Calculated properties

compound	symmetry	system	functional	remark	result
GdNb$_{2}$Al$_{4}$	I4/mmm, tetragonal	-	GGA-PBEsol	-	density of states within about 0.2 eV of the Fermi level 0.665 states/eV per atom; spin polarisation near the Fermi level -13.77 %; largest spin moment on one atom 7.025 μB
HfTaV$_{2}$C$_{4}$	C2/m, monoclinic	-	r²SCAN	doubtful: the average over energy may be far from the value at the Fermi level itself, and can even change the other way	density of states within about 0.2 eV of the Fermi level 0.429 states/eV per atom
W$_{3}$Si$_{2}$	P4/mbm, tetragonal	+2% biaxial strain in the (001) plane, other dimensions held	HSE	-	density of states within about 0.2 eV of the Fermi level 0.377 states/eV per atom; energy relative to the unstrained cell 20.78 meV/atom; mean in-plane stress, positive in tension 11.24 GPa
NbMnFe	Imma, orthorhombic	+2% uniaxial strain along [100], other dimensions held	r²SCAN	-	density of states within about 0.2 eV of the Fermi level 1.251 states/eV per atom; energy relative to the unstrained cell 6.406 meV/atom; uniaxial stress, positive in tension 8.050 GPa
TiAgB	P-3m1, trigonal	-	GAM	-	density of states within about 0.2 eV of the Fermi level 0.565 states/eV per atom
Ta$_{4}$TiCrFe$_{2}$	P4/mmm, tetragonal	-	r²SCAN+SOC	-	density of states within about 0.2 eV of the Fermi level 0.564 states/eV per atom; largest spin moment on one atom 1.320 μB; largest orbital moment on one atom, in size 0.025 μB
TlSiTe$_{3}$	C2/m, monoclinic	-	LDA	-	density of states within about 0.2 eV of the Fermi level 0.431 states/eV per atom
Cs$_{2}$RbRhO$_{6}$	Fm-3m, cubic	-	r²SCAN-L	doubtful: the average over energy may be far from the value at the Fermi level itself, and can even change the other way	density of states within about 0.2 eV of the Fermi level 1.428 states/eV per atom
LiYbAg$_{2}$Sb$_{2}$	P-3m1, trigonal	-1.5% biaxial strain in the (0001) plane	HSE	-	density of states within about 0.2 eV of the Fermi level 0.332 states/eV per atom
Cd$_{2}$SnZnO$_{4}$	P2/m, monoclinic	at 16 GPa	GGA-PBEsol	-	density of states within about 0.2 eV of the Fermi level 0.123 states/eV per atom
HfAgSi$_{2}$	P4/nmm, tetragonal	-	LAK	-	density of states within about 0.2 eV of the Fermi level 0.375 states/eV per atom
Pd2PtCu5	Cmmm	-	r²SCAN	-	density of states within about 0.2 eV of the Fermi level 0.456 states/eV per atom
Ni7Ag	Fm-3m	-	r²SCAN	-	density of states within about 0.2 eV of the Fermi level 1.175 states/eV per atom; spin polarisation near the Fermi level -78.70 %; largest spin moment on one atom 0.823 μB
WC-type RuB	-	+0.8% uniaxial strain along [11-20]	AM05	-	density of states within about 0.2 eV of the Fermi level 0.290 states/eV per atom; mean Fermi velocity 6.396 10⁵ m/s
HfTiSSe$_{2}$Te	Pm, monoclinic	+2.25% shear strain between [001] and [010]	r²SCAN+D3(BJ)	doubtful: the cells may differ in a second way, such as a distortion that only some of them made, so their differences needn't come from the stated change	density of states within about 0.2 eV of the Fermi level 0.086 states/eV per atom; energy relative to the unstrained cell 0.918 meV/atom
MnSi	Pm-3m, cubic	-	r²SCAN	-	density of states within about 0.2 eV of the Fermi level 0.905 states/eV per atom; mean Fermi velocity 4.209 10⁵ m/s; elastic constant C12 189.7 GPa
MgZrHg	P4/nmm, tetragonal	on the lattice of MgZrZn	GGA-PBEsol	-	density of states within about 0.2 eV of the Fermi level 0.523 states/eV per atom
TiCo7	P-6m2	-	v2-sregTM	doubtful	density of states within about 0.2 eV of the Fermi level 1.011 states/eV per atom; spin polarisation near the Fermi level -61.81 %; largest spin moment on one atom 1.614 μB
La$_{3}$In$_{4}$Ge$_{2}$	C2/m, monoclinic	+3% biaxial strain in the (001) plane, other dimensions held	HSE	-	density of states within about 0.2 eV of the Fermi level 0.334 states/eV per atom; energy relative to the unstrained cell 23.26 meV/atom; mean in-plane stress, positive in tension 4.095 GPa
YGe3	Cmcm	+2% biaxial strain in the (100) plane	r²SCAN+D3(BJ)-ATM	-	density of states within about 0.2 eV of the Fermi level 0.298 states/eV per atom; energy relative to the unstrained cell 8.306 meV/atom; mean in-plane stress, positive in tension 3.192 GPa
Pt$_{5}$Cu$_{3}$	Cmmm, orthorhombic	-	r²SCAN+rVV10	-	density of states within about 0.2 eV of the Fermi level 0.771 states/eV per atom
Ti$_{3}$VC$_{2}$N$_{2}$	R-3m, rhombohedral	-	N12	-	density of states within about 0.2 eV of the Fermi level 0.408 states/eV per atom
Ti$_{2}$PtSe$_{6}$	C2/m, monoclinic	at 6 GPa	r²SCAN-L	-	density of states within about 0.2 eV of the Fermi level 0.159 states/eV per atom
NbTe	P6$_{3}$/mmc, hexagonal	+2% biaxial strain in the (11-20) plane	r²SCAN	-	density of states within about 0.2 eV of the Fermi level 0.516 states/eV per atom; mean Fermi velocity 3.586 10⁵ m/s; energy relative to the unstrained cell 10.44 meV/atom; mean in-plane stress, positive in tension 3.339 GPa